Simulation summary

SnPS3 (R-3) (-3% uniaxial strain along [11-20]) was studied in rVV10, where its elastic strain energy equals 0.541 meV atom⁻¹ and its uniaxial normal stress (compression negative) equals -0.257 GPa.